Calculated properties

Calculations on an isolated pair of neutral Li and Be atoms (lowest electronic state found, classical scattering by the repulsive part of the potential, Be striking Li at rest, by laboratory energy) with scalar-relativistic r2SCAN (remark: not checked against measurements) yield a nuclear stopping cross section (at 230 eV) of 77.4 eV Å², a nuclear stopping cross section (at 690 eV) of 90.8 eV Å² and a nuclear stopping cross section (at 2299 eV) of 77.9 eV Å².
With scalar-relativistic r2SCAN, we obtain for the W–W pair (neutral atoms, isolated) (lowest electronic state found, classical scattering by the repulsive part of the potential, W striking W at rest, by laboratory energy) (remark: not checked against measurements) a nuclear stopping cross section (at 200 eV) of 492 eV Å², a nuclear stopping cross section (at 600 eV) of 1030 eV Å², a nuclear stopping cross section (at 2000 eV) of 2110 eV Å² and a nuclear stopping cross section (at 6000 eV) of 3780 eV Å².
Calculations on an isolated pair of neutral K and Pd atoms (lowest electronic state found, classical scattering by the repulsive part of the potential, Pd striking K at rest, by laboratory energy) with scalar-relativistic r2SCAN (remark: not checked against measurements) yield a nuclear stopping cross section (at 372 eV) of 569 eV Å², a nuclear stopping cross section (at 1117 eV) of 1060 eV Å², a nuclear stopping cross section (at 3722 eV) of 1940 eV Å² and a nuclear stopping cross section (at 11166 eV) of 2880 eV Å².
Calculations on the nitrogen–cadmium neutral-atom pair in isolation (projectile: Cd, target: N at rest, energy: lab frame, scattering: classical, potential: repulsive part, state: lowest found) with scalar-relativistic r2SCAN (remark: not checked against measurements) yield a nuclear stopping cross section (at 903 eV) of 488 eV Å², a nuclear stopping cross section (at 2708 eV) of 851 eV Å², a nuclear stopping cross section (at 9026 eV) of 1420 eV Å² and a nuclear stopping cross section (at 27077 eV) of 1900 eV Å².
Calculations on the neon–lanthanum neutral-atom pair in isolation (projectile: La, target: Ne at rest, energy: lab frame, scattering: classical, potential: repulsive part, state: lowest found) with scalar-relativistic r2SCAN (remark: not checked against measurements) yield a nuclear stopping cross section (at 788 eV) of 609 eV Å², a nuclear stopping cross section (at 2365 eV) of 1090 eV Å², a nuclear stopping cross section (at 7883 eV) of 1850 eV Å² and a nuclear stopping cross section (at 23650 eV) of 2600 eV Å².
With scalar-relativistic r2SCAN, we obtain for the helium–iridium neutral-atom pair in isolation (projectile: Ir, target: He at rest, energy: lab frame, scattering: classical, potential: repulsive part, state: lowest found) (remark: not checked against measurements) a nuclear stopping cross section (at 4902 eV) of 327 eV Å², a nuclear stopping cross section (at 14707 eV) of 533 eV Å², a nuclear stopping cross section (at 49023 eV) of 780 eV Å² and a nuclear stopping cross section (at 147069 eV) of 940 eV Å².
With scalar-relativistic r2SCAN, we obtain for the nickel–xenon neutral-atom pair in isolation (projectile: Xe, target: Ni at rest, energy: lab frame, scattering: classical, potential: repulsive part, state: lowest found) (remark: not checked against measurements) a nuclear stopping cross section (at 324 eV) of 594 eV Å², a nuclear stopping cross section (at 971 eV) of 1150 eV Å², a nuclear stopping cross section (at 3237 eV) of 2160 eV Å² and a nuclear stopping cross section (at 9711 eV) of 3420 eV Å².
Calculations on the yttrium–gold neutral-atom pair in isolation (projectile: Y, target: Au at rest, energy: lab frame, scattering: classical, potential: repulsive part, state: lowest found) with scalar-relativistic r2SCAN (remark: not checked against measurements) yield a nuclear stopping cross section (at 145 eV) of 320 eV Å², a nuclear stopping cross section (at 435 eV) of 631 eV Å², a nuclear stopping cross section (at 1451 eV) of 1230 eV Å² and a nuclear stopping cross section (at 4354 eV) of 2040 eV Å².
With scalar-relativistic r2SCAN, we obtain for the cobalt–rubidium neutral-atom pair in isolation (projectile: Co, target: Rb at rest, energy: lab frame, scattering: classical, potential: repulsive part, state: lowest found) (remark: not checked against measurements) a nuclear stopping cross section (at 169 eV) of 300 eV Å², a nuclear stopping cross section (at 507 eV) of 575 eV Å², a nuclear stopping cross section (at 1690 eV) of 1080 eV Å² and a nuclear stopping cross section (at 5069 eV) of 1660 eV Å².
Calculations on the phosphorus–scandium neutral-atom pair in isolation (projectile: P, target: Sc at rest, energy: lab frame, scattering: classical, potential: repulsive part, state: lowest found) with scalar-relativistic r2SCAN (remark: not checked against measurements) yield a nuclear stopping cross section (at 169 eV) of 265 eV Å², a nuclear stopping cross section (at 507 eV) of 466 eV Å², a nuclear stopping cross section (at 1689 eV) of 685 eV Å² and a nuclear stopping cross section (at 5067 eV) of 902 eV Å².
Calculations on the lithium–platinum neutral-atom pair in isolation (projectile: Li, target: Pt at rest, energy: lab frame, scattering: classical, potential: repulsive part, state: lowest found) with scalar-relativistic r2SCAN (remark: not checked against measurements) yield a nuclear stopping cross section (at 104 eV) of 14.3 eV Å², a nuclear stopping cross section (at 311 eV) of 23.9 eV Å², a nuclear stopping cross section (at 1036 eV) of 36.6 eV Å² and a nuclear stopping cross section (at 3107 eV) of 46.7 eV Å².
With scalar-relativistic r2SCAN, we obtain for the sodium–niobium neutral-atom pair in isolation (projectile: Nb, target: Na at rest, energy: lab frame, scattering: classical, potential: repulsive part, state: lowest found) (remark: not checked against measurements) a nuclear stopping cross section (at 504 eV) of 554 eV Å², a nuclear stopping cross section (at 1512 eV) of 916 eV Å², a nuclear stopping cross section (at 5041 eV) of 1520 eV Å² and a nuclear stopping cross section (at 15124 eV) of 2120 eV Å².
Calculations on an isolated pair of neutral H and Li atoms (lowest electronic state found, classical scattering by the repulsive part of the potential, Li striking H at rest, by laboratory energy) with scalar-relativistic r2SCAN (remark: not checked against measurements) yield a nuclear stopping cross section (at 788 eV) of 37.4 eV Å² and a nuclear stopping cross section (at 2365 eV) of 29.8 eV Å².
With scalar-relativistic r2SCAN, we obtain for an isolated pair of neutral Cd and Au atoms (lowest electronic state found, classical scattering by the repulsive part of the potential, Cd striking Au at rest, by laboratory energy) (remark: not checked against measurements) a nuclear stopping cross section (at 157 eV) of 415 eV Å², a nuclear stopping cross section (at 471 eV) of 814 eV Å², a nuclear stopping cross section (at 1571 eV) of 1560 eV Å² and a nuclear stopping cross section (at 4712 eV) of 2640 eV Å².
Calculations on the titanium–mercury neutral-atom pair in isolation (projectile: Ti, target: Hg at rest, energy: lab frame, scattering: classical, potential: repulsive part, state: lowest found) with scalar-relativistic r2SCAN (remark: not checked against measurements) yield a nuclear stopping cross section (at 124 eV) of 178 eV Å², a nuclear stopping cross section (at 372 eV) of 331 eV Å², a nuclear stopping cross section (at 1239 eV) of 613 eV Å² and a nuclear stopping cross section (at 3716 eV) of 986 eV Å².
With scalar-relativistic r2SCAN, we obtain for the sodium–manganese neutral-atom pair in isolation (projectile: Na, target: Mn at rest, energy: lab frame, scattering: classical, potential: repulsive part, state: lowest found) (remark: not checked against measurements) a nuclear stopping cross section (at 142 eV) of 165 eV Å², a nuclear stopping cross section (at 426 eV) of 268 eV Å², a nuclear stopping cross section (at 1418 eV) of 412 eV Å² and a nuclear stopping cross section (at 4255 eV) of 564 eV Å².
With scalar-relativistic r2SCAN, we obtain for the germanium–krypton neutral-atom pair in isolation (projectile: Kr, target: Ge at rest, energy: lab frame, scattering: classical, potential: repulsive part, state: lowest found) (remark: not checked against measurements) a nuclear stopping cross section (at 215 eV) of 462 eV Å², a nuclear stopping cross section (at 646 eV) of 829 eV Å², a nuclear stopping cross section (at 2154 eV) of 1510 eV Å² and a nuclear stopping cross section (at 6461 eV) of 2370 eV Å².
Calculations on an isolated pair of neutral Sn and W atoms (lowest electronic state found, classical scattering by the repulsive part of the potential, W striking Sn at rest, by laboratory energy) with scalar-relativistic r2SCAN (remark: not checked against measurements) yield a nuclear stopping cross section (at 255 eV) of 679 eV Å², a nuclear stopping cross section (at 765 eV) of 1310 eV Å², a nuclear stopping cross section (at 2549 eV) of 2510 eV Å² and a nuclear stopping cross section (at 7646 eV) of 4250 eV Å².
With scalar-relativistic r2SCAN, we obtain for an isolated pair of neutral B and Tc atoms (lowest electronic state found, classical scattering by the repulsive part of the potential, B striking Tc at rest, by laboratory energy) (remark: not checked against measurements) a nuclear stopping cross section (at 111 eV) of 45.9 eV Å², a nuclear stopping cross section (at 333 eV) of 79.5 eV Å², a nuclear stopping cross section (at 1110 eV) of 121 eV Å² and a nuclear stopping cross section (at 3331 eV) of 157 eV Å².
With scalar-relativistic r2SCAN, we obtain for the chlorine–krypton neutral-atom pair in isolation (projectile: Cl, target: Kr at rest, energy: lab frame, scattering: classical, potential: repulsive part, state: lowest found) (remark: not checked against measurements) a nuclear stopping cross section (at 142 eV) of 244 eV Å², a nuclear stopping cross section (at 427 eV) of 427 eV Å², a nuclear stopping cross section (at 1423 eV) of 677 eV Å² and a nuclear stopping cross section (at 4269 eV) of 969 eV Å².
Calculations on an isolated pair of neutral Sc and Sr atoms (lowest electronic state found, classical scattering by the repulsive part of the potential, Sr striking Sc at rest, by laboratory energy) with scalar-relativistic r2SCAN (remark: not checked against measurements) yield a nuclear stopping cross section (at 295 eV) of 566 eV Å², a nuclear stopping cross section (at 885 eV) of 1010 eV Å², a nuclear stopping cross section (at 2949 eV) of 1690 eV Å² and a nuclear stopping cross section (at 8847 eV) of 2440 eV Å².
Calculations on the gallium–cesium neutral-atom pair in isolation (projectile: Ga, target: Cs at rest, energy: lab frame, scattering: classical, potential: repulsive part, state: lowest found) with scalar-relativistic r2SCAN (remark: not checked against measurements) yield a nuclear stopping cross section (at 152 eV) of 339 eV Å², a nuclear stopping cross section (at 457 eV) of 622 eV Å², a nuclear stopping cross section (at 1525 eV) of 1150 eV Å² and a nuclear stopping cross section (at 4574 eV) of 1810 eV Å².
Calculations on the silicon–sulfur neutral-atom pair in isolation (projectile: S, target: Si at rest, energy: lab frame, scattering: classical, potential: repulsive part, state: lowest found) with scalar-relativistic r2SCAN (remark: not checked against measurements) yield a nuclear stopping cross section (at 214 eV) of 319 eV Å², a nuclear stopping cross section (at 642 eV) of 509 eV Å², a nuclear stopping cross section (at 2142 eV) of 772 eV Å² and a nuclear stopping cross section (at 6425 eV) of 948 eV Å².
Calculations on an isolated pair of neutral C and As atoms (lowest electronic state found, classical scattering by the repulsive part of the potential, C striking As at rest, by laboratory energy) with scalar-relativistic r2SCAN (remark: not checked against measurements) yield a nuclear stopping cross section (at 116 eV) of 62.8 eV Å², a nuclear stopping cross section (at 348 eV) of 103 eV Å², a nuclear stopping cross section (at 1160 eV) of 159 eV Å² and a nuclear stopping cross section (at 3481 eV) of 200 eV Å².
Calculations on an isolated pair of neutral Be and Ba atoms (lowest electronic state found, classical scattering by the repulsive part of the potential, Be striking Ba at rest, by laboratory energy) with scalar-relativistic r2SCAN (remark: not checked against measurements) yield a nuclear stopping cross section (at 107 eV) of 35.4 eV Å², a nuclear stopping cross section (at 320 eV) of 54.7 eV Å², a nuclear stopping cross section (at 1066 eV) of 79.4 eV Å² and a nuclear stopping cross section (at 3197 eV) of 96.9 eV Å².
Calculations on the tellurium–mercury neutral-atom pair in isolation (projectile: Te, target: Hg at rest, energy: lab frame, scattering: classical, potential: repulsive part, state: lowest found) with scalar-relativistic r2SCAN (remark: not checked against measurements) yield a nuclear stopping cross section (at 164 eV) of 455 eV Å², a nuclear stopping cross section (at 491 eV) of 912 eV Å², a nuclear stopping cross section (at 1636 eV) of 1780 eV Å² and a nuclear stopping cross section (at 4908 eV) of 2990 eV Å².
With scalar-relativistic r2SCAN, we obtain for the iridium–gold neutral-atom pair in isolation (projectile: Ir, target: Au at rest, energy: lab frame, scattering: classical, potential: repulsive part, state: lowest found) (remark: not checked against measurements) a nuclear stopping cross section (at 198 eV) of 555 eV Å², a nuclear stopping cross section (at 593 eV) of 1120 eV Å², a nuclear stopping cross section (at 1976 eV) of 2250 eV Å² and a nuclear stopping cross section (at 5928 eV) of 3970 eV Å².
With scalar-relativistic r2SCAN, we obtain for the potassium–platinum neutral-atom pair in isolation (projectile: Pt, target: K at rest, energy: lab frame, scattering: classical, potential: repulsive part, state: lowest found) (remark: not checked against measurements) a nuclear stopping cross section (at 599 eV) of 703 eV Å², a nuclear stopping cross section (at 1797 eV) of 1340 eV Å², a nuclear stopping cross section (at 5990 eV) of 2500 eV Å² and a nuclear stopping cross section (at 17969 eV) of 3910 eV Å².
With scalar-relativistic r2SCAN, we obtain for the vanadium–gold neutral-atom pair in isolation (projectile: Au, target: V at rest, energy: lab frame, scattering: classical, potential: repulsive part, state: lowest found) (remark: not checked against measurements) a nuclear stopping cross section (at 487 eV) of 687 eV Å², a nuclear stopping cross section (at 1460 eV) of 1320 eV Å², a nuclear stopping cross section (at 4867 eV) of 2510 eV Å² and a nuclear stopping cross section (at 14600 eV) of 4080 eV Å².
Calculations on the antimony–cesium neutral-atom pair in isolation (projectile: Cs, target: Sb at rest, energy: lab frame, scattering: classical, potential: repulsive part, state: lowest found) with scalar-relativistic r2SCAN (remark: not checked against measurements) yield a nuclear stopping cross section (at 209 eV) of 656 eV Å², a nuclear stopping cross section (at 627 eV) of 1220 eV Å², a nuclear stopping cross section (at 2092 eV) of 2260 eV Å² and a nuclear stopping cross section (at 6275 eV) of 3580 eV Å².
Calculations on the tungsten–lead neutral-atom pair in isolation (projectile: W, target: Pb at rest, energy: lab frame, scattering: classical, potential: repulsive part, state: lowest found) with scalar-relativistic r2SCAN (remark: not checked against measurements) yield a nuclear stopping cross section (at 189 eV) of 565 eV Å², a nuclear stopping cross section (at 566 eV) of 1110 eV Å², a nuclear stopping cross section (at 1887 eV) of 2160 eV Å² and a nuclear stopping cross section (at 5662 eV) of 3780 eV Å².
Calculations on the silicon–selenium neutral-atom pair in isolation (projectile: Se, target: Si at rest, energy: lab frame, scattering: classical, potential: repulsive part, state: lowest found) with scalar-relativistic r2SCAN (remark: not checked against measurements) yield a nuclear stopping cross section (at 381 eV) of 507 eV Å², a nuclear stopping cross section (at 1144 eV) of 869 eV Å², a nuclear stopping cross section (at 3812 eV) of 1460 eV Å² and a nuclear stopping cross section (at 11436 eV) of 2030 eV Å².